DFT results

SevenNet-l3i5 (machine-learned potential) gives orthorhombic SRO (-3% uniaxial strain along [001], other dimensions held) a ΔE vs. the undeformed cell of 8.197 meV atom⁻¹ and a σ (uniaxial, tension positive) of -6.922 GPa.